First-principles data

a-InGaZnO$_4$ (low density, 5.24 g/cc), O atom (of a hydroxyl; neighbours Ga at 2.09 Å (which has 5 O), Ga at 2.10 Å (5 O), Zn at 2.15 Å (4 O); H at 0.968 Å; 0.97 Å from the defect) at interstitial H (charge +1; as a hydroxyl; nearest metals Ga at 2.4 Å, Ga at 2.5 Å, Ga at 2.5 Å, Ga at 2.6 Å and Zn at 2.8 Å) by LAK ΔSCF on r2SCAN geometries (remark: a learned potential made the glass; without the cell's charged background, about 0.2 eV higher per unit of positive charge) → O 1s core-level binding energy shift relative to the O average in the defect-free film 1.84 eV